First-principles data

bare InP(110), surface P atom (bonded to 3 In, and to O of the adsorbate; 0.1 Å below the adsorbate-free surface's top heavy atom) beside reacted N2O (split into N2 (with no bond to the surface) and O (on P)), coverage 0.68 per nm² by HSE06 ΔSCF on r2SCAN+rVV10 geometries (remark: its lab check passed, but had no case like this; other products may be lower) -> core-level P 2p3/2 binding energy (from the vacuum level of the adsorbate-free surface, calibrated to one measured line) 134.63 eV, core-level P 2p3/2 binding-energy shift (relative to the substrate's own line) 1.29 eV